compound  symmetry  system  method  remark  formation energy [eV]
monoclinic Cd4HgS4Se  Cm  neutral S vacancy (site 1 of 4), 30-atom cell, from the pure elements  GGA-PBEsol  -  2.69
RhP3  Im-3  neutral Ar interstitial, 32-atom cell, Rh-rich  HSE  doubtful: it includes the strain energy of another functional's geometry  1.36
trigonal In3Ga5Se8  P3m1  neutral Se vacancy (site 8 of 8), 64-atom cell, from the pure elements  r²SCAN+D3(BJ)  -  2.29
orthorhombic Hf2AlSi2  Immm  neutral Si vacancy, 30-atom cell, from the pure elements  GGA-PBEsol  -  1.60
monoclinic Pb4SSe3  P2_1/m  neutral Se vacancy (site 3 of 3), 32-atom cell, from the pure elements  r²SCAN  -  2.47
monoclinic K2PbHfSe4  P2/m  neutral Pb vacancy, 32-atom cell, from the pure elements  WC  doubtful: it includes the strain energy of another functional's geometry  2.90
Zr3Ni2Si4  C2/m  neutral Si vacancy (4-fold site), 27-atom cell, from the pure elements  GGA-PBEsol  -  3.40
monoclinic Ti3AgAl4  P2/m  neutral Ti vacancy (next to 8 Al and 4 Ti), 32-atom cell, from the pure elements  LDA  doubtful: it includes the strain energy of another functional's geometry  2.02
hexagonal Ni6In2BiSb  P-6m2  neutral Sb on the In site, 30-atom cell, from the pure elements  r²SCAN  -  -0.24
cubic MgCu6O8  Fm-3m  neutral O vacancy, 30-atom cell, from the pure elements  GGA-PBEsol  -  2.09
hexagonal Y2Ni2Te  P-6m2  neutral native Ni interstitial, 35-atom cell, from the pure elements  LDA  doubtful: it includes the strain energy of another functional's geometry  0.48
monoclinic Si6C5Ge  Pm  neutral C vacancy (site 3 of 5), 24-atom cell, from the pure elements  r²SCAN  -  3.59
orthorhombic Al4PAsSb2  Amm2  neutral Al on the Sb site, 48-atom cell, from the pure elements  MS-PBEl  doubtful: it includes the strain energy of another functional's geometry  2.44
tetragonal Ca4Mg  I4/m  neutral Ca vacancy, 25-atom cell, Ca-rich  r²SCAN  -  1.14
trigonal Ga5Al3N6As2  P3m1  neutral N vacancy (site 3 of 6), 48-atom cell, from the pure elements  GGA-PBEsol  -  1.04
Cs2TaOCl5  I4mm  neutral Cs vacancy, 36-atom cell, from the pure elements  SOGGA11  doubtful: it includes the strain energy of another functional's geometry  4.45
cubic Sr3Nb4O12  Im-3  neutral Nb vacancy, 38-atom cell, from the pure elements  OFR2  doubtful: it includes the strain energy of another functional's geometry  7.15
trigonal ScAgGa  P31m  neutral H interstitial, 27-atom cell, from the pure elements  PET-MAD-S 1.6 (machine-learned potential)  -  0.05
tetragonal ZrNbSi2As2  P4mm  neutral Nb vacancy, 24-atom cell, from the pure elements  HSE  doubtful: it includes the strain energy of another functional's geometry  4.51
monoclinic In3Ga4AlAs8  Cm  neutral native In interstitial, 32-atom cell, from the pure elements  vdW-DF2  doubtful: it includes the strain energy of another functional's geometry  4.09
hexagonal Ca3Sn  P6_3/m  neutral Ca vacancy, 24-atom cell, Ca-rich  HSE  doubtful: it includes the strain energy of another functional's geometry  0.42
PbSn2S2Se  P21  neutral Se-on-S antisite, 24-atom cell, from the pure elements  r²SCAN  doubtful: it includes the strain energy of another functional's geometry  0.06
tetragonal NiCu2Al  I-4m2  neutral Al on the Ni site, 32-atom cell, from the pure elements  rVV10  doubtful: it includes the strain energy of another functional's geometry  0.68
rhombohedral TaS2H  R3m  neutral S vacancy (site 2 of 2), 28-atom cell, from the pure elements  r²SCAN+D3(BJ)  -  3.00
Ti2TaSb  P42/mmc  neutral Ta-on-Sb antisite, 32-atom cell, from the pure elements  HSE  doubtful: it includes the strain energy of another functional's geometry  0.66
rhombohedral SrHfP2  R3m  neutral Li interstitial, 28-atom cell, from the pure elements  HSE  doubtful: it includes the strain energy of another functional's geometry  -0.45
monoclinic Ga4P3As  Pm  neutral P vacancy (site 2 of 6), 32-atom cell, from the pure elements  r²SCAN+rVV10  doubtful: it includes the strain energy of another functional's geometry  3.54
Mg5IrPt4  P4/mmm  neutral Mg-on-Pt antisite (next to 8 Mg and 6 Pt), 40-atom cell, from the pure elements  r²SCAN+SOC  doubtful: it includes the strain energy of another functional's geometry  1.56
rhombohedral Ti5Ga2N3  R-3m  neutral Ti vacancy (site 3 of 3), 40-atom cell, from the pure elements  HSE  doubtful: it includes the strain energy of another functional's geometry  2.89
tetragonal MgNiSi  I4/mmm  neutral Ni vacancy, 30-atom cell, from the pure elements  LDA  doubtful: it includes the strain energy of another functional's geometry  1.33
orthorhombic Hf2TaNbO8  Cmm2  neutral Hf vacancy (site 2 of 2), 24-atom cell, from the pure elements  MACE-MPA-0 (machine-learned potential)  -  3.45
tetragonal CaAu4Ag2  I4/mmm  neutral Au vacancy, 28-atom cell, from the pure elements  r²SCAN+D3(BJ)  -  0.95